DFT results

Crystal & Symmetry & Case & Theory & Closest arsenic–germanium distance, charge state 0 [angstrom] & As dopant offset from the lattice site at q = 0 [angstrom] & Closest arsenic–germanium distance, charge state -1 [angstrom] & As dopant offset from the lattice site at q = -1 [angstrom] \\
\hline
Ge4SeS3 & P-1 & As on Se's site, an ordered alloy & DD-RSH-CAM & 2.50 & 0.11 & 2.52 & 0.14 \\